When MgPtSi (space group Pnma) is calculated with r2SCAN meta-GGA, the D(EF) is 0.268 per eV per atom.

When MnFe2Co (space group P4/mmm) is calculated with r2SCAN meta-GGA, the D(EF) is 0.42 per eV per atom.

We ran r2SCAN meta-GGA on MnAu2 (space group Pnma) and found that its D(EF) is 0.358 per eV per atom.

We ran r2SCAN meta-GGA on RuReO4 (space group C2/m) and found that its D(EF) is 0.311 per eV per atom.